Simulation summary

Ge3Si3N8 [R3], neutral N vacancy (next to 2 Ge and 1 Si), 28-atom cell by vdW-DF-cx (remark: doubtful) -> total magnetic moment per cell 0.467 μ_B, maximum local spin moment 0.112 μ_B
YScN2 [P4/mmm], neutral Y vacancy defect, 32-atom supercell by r²SCAN (remark: doubtful: the moment doesn't fit the electron count, so bands are partly filled on this k-mesh) -> total magnetic moment per cell 2.777 μ_B, maximum local spin moment 0.277 μ_B
Al2SiO5 [Pnnm], Sn substituting for Al (6-fold site), 1 in 8 by r²SCAN (remark: doubtful) -> total magnetic moment per cell 0.499 μ_B, maximum local spin moment 0.190 μ_B
Na3Cl2I [P-3m1], Se replacing I, 1 in every 4, with +2.4% equibiaxial strain parallel to (0001) in the ordered crystal's frame by HSEsol (remark: doubtful) -> total magnetic moment per cell 1 μ_B
SiGe [R3m], neutral Ge vacancy defect (next to 1 Ge and 3 Si), 32-atom supercell by GGA-PBEsol (remark: doubtful) -> total magnetic moment per cell 0.374 μ_B, maximum local spin moment 0.024 μ_B
GeSi2O6 [C2], In replacing Si, substitution level 1/8 by RPBE -> total magnetic moment per cell 1 μ_B, maximum local spin moment 0.168 μ_B
In4AlP5 [Cm], Ge replacing P (site 1 of 5), substitution level 1/15 by DFT-LDA (remark: doubtful) -> total magnetic moment per cell 0.229 μ_B, maximum local spin moment 0.026 μ_B
Cs2ZrI6 [Fm-3m], Sb replacing Zr, substitution level 1/4 by GGA-PBEsol (remark: doubtful: the moment doesn't fit the electron count, so bands are partly filled on this k-mesh) -> total magnetic moment per cell 0.502 μ_B, maximum local spin moment 0.061 μ_B
Hf3S4Se2, Br replacing S (site 3 of 4) in a sheet, substitution level 1/12 by GGA-PBE (remark: doubtful) -> total magnetic moment per cell 0.285 μ_B, maximum local spin moment 0.019 μ_B
MgMnO2 [C2/m], neutral Mn vacancy, 32-atom cell by r²SCAN -> total magnetic moment per cell 7 μ_B, maximum local spin moment 4.491 μ_B
InGa2P3 [I-4m2], neutral H interstitial, 30-atom supercell by GGA-PBEsol (remark: doubtful: the moment doesn't fit the electron count, so bands are partly filled on this k-mesh) -> total magnetic moment per cell 0.823 μ_B, maximum local spin moment 0.124 μ_B
Al3GaO6 [R3], Sn substituting for Al (site 2 of 3), 8.33% Sn by PBEsol+D3(BJ) -> total magnetic moment per cell 0.926 μ_B, maximum local spin moment 0.250 μ_B
wurtzite AlN [P63mc], Pb substituting for Al, under -1.5% of biaxial strain in the (0001) plane, 1 in 18 by r²SCAN+rVV10 -> total magnetic moment per cell 1 μ_B, maximum local spin moment 0.219 μ_B
AlBN2 [P3m1], neutral N vacancy defect (next to 1 B), (0001)-oriented, in-plane biaxial strain of -1%, supercell size 36 atoms by DFT-LDA -> total magnetic moment per cell 1 μ_B, maximum local spin moment 0.154 μ_B
BiSbTe3, neutral Te-on-Bi antisite in a sheet, 20-atom cell by r²SCAN (remark: doubtful) -> total magnetic moment per cell 0.058 μ_B, maximum local spin moment 0.015 μ_B
C-type Lu2O3, neutral Lu vacancy defect (site 2 of 2), 40-atom supercell by GGA-PBEsol -> total magnetic moment per cell 2.943 μ_B, maximum local spin moment 0.167 μ_B